Q: What does HSE06 give for an oxygen vacancy close to the interface between SiO2 and the polar faces of 4H-SiC (model 3) (SiO2/4H-SiC interface #2 (C-face, (000-1)), 2.3 Å on the amorphous SiO2 side, bonded to 2 Si) (remark: one site in one model; this method missed its lab check)?
A: The U_eff = E(q+1) + E(q−1) − 2E(q) at q = +1 is -0.80 eV.

Task: estimate the r2SCAN result for O vacancy close to the Si(110)/SiO2 interface (at a depth of 4.3 Å in amorphous SiO2 from interface 1, 2-fold coordinated by Si) (remark: one site in one model; the same calculation in HSE06 missed its lab check).
Answer: U_eff = E(q+1) + E(q−1) − 2E(q) at q = +1 -2.01 eV

Task: estimate the r2SCAN result for V_Ga near the interface of pseudomorphic Al0.25Ga0.75N on GaN(0001) (3.5 Å deep in Al0.25Ga0.75N, from interface 2 (N-polar (000-1) GaN against Al0.25Ga0.75N), 4-fold N coordinated) (remark: one site in one model; the defect moves or rebonds away from this site; includes a wider rearrangement of the stack; the same calculation in HSE06 missed its lab check).
Answer: U_eff = E(q+1) + E(q−1) − 2E(q) at q = +3 0.85 eV

Q: What does HSE06 give for In-on-Si substitutional defect near the amorphous SiO2/amorphous InGaZnO4 heterointerface (at a depth of 1.4 Å in amorphous SiO2 from interface 1, 4-fold coordinated by O) (remark: one site in one model; this method missed its lab check)?
A: The U_eff = E(q+1) + E(q−1) − 2E(q) at q = 0 is 0.31 eV.